Simulation summary

amorphous InGaZnO4 (cooled at 3 K/ps), O atom (bonded to 1 In, 1 Ga and 2 Zn; 2.85 Å from the defect) at an O vacancy (charge 0; the missing O was bonded to 1 In, 1 Ga and 2 Zn; nearest metals Zn at 1.7 Å, Ga at 1.8 Å, Zn at 2.3 Å, In at 2.4 Å and Zn at 2.9 Å) by r2SCAN (remark: such values missed their lab check; a learned potential made the glass) -> quadrupole coupling C_Q of ¹⁷O -1.54 MHz, field-gradient asymmetry η 0.68
gas-phase dissociation HfCp2H⁺ → HfCp2⁺ + H by ωB97M-V//ωB97X-D3(BJ) (remark: not checked against measurements) -> dissociation energy at 0 K 3.03 eV
gas-phase dissociation TaCl5(PMe3) → TaCl5 + PMe3 by ωB97M-V//ωB97X-D3(BJ) (remark: not checked against measurements) -> bond dissociation energy at 0 K 1.42 eV
interstitial O in amorphous In-Ga oxide (In:Ga = 3:1), at a site where it rests at charge 0 as a peroxide ion, with O bonded to In at 2.11 Å, In at 2.13 Å, and O bonded to In at 2.12 Å, Ga at 2.14 Å, Fermi level at the conduction band minimum, against ½O2 by DD-PBE0 (remark: a learned potential made the glass; not checked against measurements, and a related check on crystals missed; one site in one model; includes a lasting rearrangement of the glass) -> formation energy (charge 0) 1.12 eV
CH2C(O)CHC(CH2)O(a) → CH2C(CH)O(a) + CH2CO(a) on the ruthenium (10-15) surface by rev-vdW-DF2 -> C-C distance in the transition state (breaking bond) 1.90 Å, magnitude of the transition state's imaginary frequency (rigid slab) 461 cm-1, net Bader charge on the adsorbate in the transition state -1.37 e, zero-point correction to the forward barrier -0.11 eV
aqueous oxidation of the Si-Si bond of SiH3-SiH3 (a cluster model of silicon) by H2SO5, 3 more explicit waters, c(etchant) = 1 mol/L, etchant preassembled, oxidation in one step by LC-ωPBE-D3(BJ)/SMD//B3LYP-D4 (remark: this method missed its lab check) -> Gibbs energy barrier at 25 °C (largest rise from the reactants or any minimum reached first) 153.6 kJ/mol, log10 of the Eyring rate per bond in s⁻¹ (25 °C, 1 mol/L of preassociated etchant) -14.1
otherwise H-covered Si(110), band of the Si-H stretch of SiH bonded to three Si (2 modes per cell) at the reacting site after the step SiH3Cl(g) → SiH3* + Cl* (at two bonded surface atoms (bare Si and bare Si)), 1.3 nm² cell by PBEsol (remark: the product may have lower forms) -> harmonic wavenumber (intensity-weighted mean) 2098 cm-1
unsupported (001) nanosheet comprising 3 cationic layers of orthorhombic Pca21-Hf0.5Zr0.5O2, 2 H2O adsorbed per side and 1 H⁺ moved to the negative side from the positive side for every 26 Å², alternately stacked Hf and Zr planes, polar direction parallel to c by one-shot HSE06 on r2SCAN+rVV10 orbitals and geometries (remark: not checked against measurements) -> surface energy (mean of both faces, relative to the crystal and free H2O at 0 K) -0.1 J/m2, energy relative to the bulk monoclinic (P21/c) phase and free H2O at 0 K 12.2 meV per cation, energy of the crystal that it was cut from relative to the bulk monoclinic (P21/c) phase 66.7 meV per cation, energy change from the bare film (per cell, taking up H2O, negative if favorable) -7.453 eV
SiHF3* -> SiF3* + H* on RhSi(011) with the MnP structure, Si-terminated, in the b < a < c setting by harmonic transition-state theory on RPBE//rev-vdW-DF2 (remark: the saddle is mainly another motion than the bond's breaking) -> log10 of the backward rate constant in s⁻¹ (300 °C, per site at unit coverages) 5.4, log10 of the reaction probability per collision from the gas (300 °C) -6.5
IrSi (space group Pnma), jump of one host Si atom into a neighboring Si vacancy, 3.62 Å jump with fractional vector -0.5, 0, 0.37 by PBEsol (remark: not checked against measurements; the crystal distorts easily, so it may depend on the cell; may depend on the cell's size) -> energy barrier 2.41 eV
[CuF2]⁻ in aqueous solution, linear, S = 0 by ωB97M-V/SMD//B3LYP-D4 with no outer waters -> intrinsic atomic orbital charge on Cu 0.73 e, mean intrinsic atomic orbital charge per F ligand -0.86 e
the gas-phase dissociative electron attachment e⁻ + AuCl(PH3) → AuCl⁻ + PH3 by PBE0-D3(BJ)//ωB97X-D3(BJ) (remark: not checked against measurements) -> thermochemical threshold energy at 0 K 0.33 eV
Mo(CH3C(CH2)(CH3)N) adsorbed on Mo/Si-terminated tetragonal MoSi2(110) by r2SCAN+rVV10//rev-vdW-DF2 (remark: the same calculation in rev-vdW-DF2 missed its lab check) -> formation energy (against Mo(s), CH4(g), NH3(g) and H2(g)) 4.20 eV
bare, unpassivated (0001) surface of the α polymorph of Al2O3, Cl atom (bonded to Al of the surface; Cl-surface Al 2.13 Å) of reacted SiH2Cl2 (split into SiH2 (on O) and 2 × Cl (on Al)), adsorbed at a surface density of 0.73 × 10¹⁴ per cm² by PBEsol ΔSCF on r2SCAN+rVV10 geometries (remark: its lab check passed, but had no case like this; other products may be lower) -> core-level Cl 2p3/2 binding energy (from the vacuum level of the adsorbate-free surface, calibrated to one measured line) 202.91 eV
Lu/Ta co-doped orthorhombic Pbcn Hf0.5Zr0.5O2 with 6.25% Lu and 6.25% Ta on the cation sites, zero external stress, random alloy modelled by one Hf14Zr14Lu2Ta2O64 SQS by r2SCAN+rVV10 -> volume per cation site 36.75 Å³
loss of one H atom from adsorbed CH3NH to the surface, forming CH3N* and H*, on Si-terminated TaSi2(10-12) by harmonic transition-state theory on r2SCAN+rVV10//rev-vdW-DF2 (remark: the same calculation in rev-vdW-DF2 missed its lab check on barriers) -> log10 of the forward rate constant in s⁻¹ (200 °C) 1.0, log10 of the forward rate constant in s⁻¹ (300 °C) 3.2, log10 of the forward rate constant in s⁻¹ (400 °C) 4.8, log10 of the backward rate constant in s⁻¹ (300 °C, per site at unit coverages) 0.6
Al3Sc (scandium trialuminide) (space group #221), Mg diffusion by exchange with a vacancy, Al-site substitutional–vacancy pair, vacancy also on the Al site by optB86b-vdW on r2SCAN geometries (remark: not checked against measurements; activation energies built on it missed their lab check) -> migration barrier (in all three dimensions) 0.94 eV, top of the highest hop in which the guest moves (above the lowest guest-vacancy pair) 0.67 eV
wz-CoO(0001) with 5.7 bridging OH nm⁻², as a model of the native oxide on cobalt, reaction MoCl5 → MoCl5* (between the inhibitors) at a full inhibitor layer of acetic acid (bound by AcOH + OH* → C2H3O2* + H2O; 5.7 per nm²), less one molecule per cell,, cell footprint 1.40 nm² by rev-vdW-DF2//r2SCAN+rVV10 (remark: not checked against measurements; its electronic state is in doubt; the top may be a constrained point on the way into the layer; this method nearly closes the oxide's gap) -> transition-state energy (relative to the separated reactants) -0.78 eV, activation barrier (from the adsorbed state) 0.45 eV
Sc + Cr system (two neutral atoms in free space), lowest unrestricted SCF solution located by scalar-relativistic r2SCAN -> net number of unpaired spins (0.2 Å apart) 1, net number of unpaired spins (0.25 Å apart) 1, net number of unpaired spins (0.3 Å apart) 1, net number of unpaired spins (0.35 Å apart) 1, net number of unpaired spins (0.4 Å apart) 1, net number of unpaired spins (0.45 Å apart) 1
a rearranged form of amorphous Si3N4 with NH2 and NH, after adsorbing 6.9 HF per nm², 1.16 nm² cell by r2SCAN+rVV10 (remark: a rebuilt layer, which a real surface needn't reach; from a provisional projection; one patch of a glass that a learned potential made) -> mean F-Si ICOHP (added F bonded to 1 Si) -8.41 eV, mean F-Si bond order ICOBI (added F bonded to 1 Si) 0.61
layered hexagonal GaN doped with 4.17 cat% In, held flat, zero external stress, random alloy modelled by one Ga46In2N48 SQS by r2SCAN+rVV10 -> mean Bader charge of Ga 1.71 e, mean Bader charge of In 1.65 e, mean Bader charge of N -1.70 e
gaseous Ti(NEtMe)2, name: bis(ethylmethylamido)titanium by r2SCAN-D4//ωB97X-D3(BJ) (remark: not checked against measurements) -> vertical ionization energy 5.75 eV, adiabatic ionization energy (the cation is rearranged) 5.26 eV, vertical electron affinity 0.13 eV, adiabatic electron affinity 0.17 eV, anion vertical detachment energy 0.23 eV
interstitial H in amorphous In-Ga-Zn oxide (In:Ga:Zn = 4:2:3), 168-atom sample no. 5, Fermi level at the conduction band minimum, against ½H2 by r2SCAN (remark: a learned potential made the glass; not checked against measurements; the trap may ionise in a larger cell; includes a lasting rearrangement of the glass) -> formation energy at the most stable site (charge -1, as a hydroxyl beside two trapped electrons) 0.57 eV
Zn + Sn system (two neutral atoms in free space), lowest-energy electronic solution found, head-on encounter, energy as ECM by scalar-relativistic Hartree-Fock (remark: not checked against measurements) -> distance of closest approach (at 1000 eV) 0.632 Å, distance of closest approach (at 3000 eV) 0.4557 Å